First-principles data

Formula & Case & Method & Remark & Result \\
\hline
one Li atom on free-standing monolayer h-BN with a single B vacancy whose 3 rim atoms are replaced by O & where it lands, in a periodic sheet of 71 atoms & HSE06+rVV10 on r2SCAN+rVV10 geometries & - & highest occupied level relative to vacuum on the atom side -2.42 eV; E$_{LUMO}$ − E$_{vac}$ (atom side) -1.81 eV \\
amorphous InGaZnO$_{4}$ & O atom (bonded to 1 In, 1 Ga and 1 Zn; to 2 In and 1 Ga without the defect; 3.29 Å from the defect) at an O vacancy (charge +2; the missing O was bonded to 3 In and 1 Zn; nearest metals Zn at 1.7 Å, In at 2.2 Å, In at 2.3 Å, Ga at 3.1 Å and Ga at 3.3 Å) & LAK on r2SCAN geometries & such values missed their lab check; a learned potential made the glass; includes a lasting rearrangement of the glass & ¹⁷O quadrupolar coupling constant C_Q 4.47 MHz \\